crystal	space group	case	functional	surface energy relative to the bulk and H2 molecules [J/m²]
4H-Ge	P63/mmc	(0001) surface, 6.7 Å film, hydrogen-capped	GGA-PBE	0.270
β-SiC	-	(110) facet, H-terminated 9.3 Å slab	SevenNet-0 (machine-learned potential)	-0.216
ordered Si0.5Ge0.5	R-3m	(11-20) facet, H-terminated 5.9 Å slab	PET-OMat-S (machine-learned potential)	0.135